Within r2SCAN meta-GGA, L1₁-ordered PtCu is found to have a ρ(300 K) of 3.3 μΩ-cm.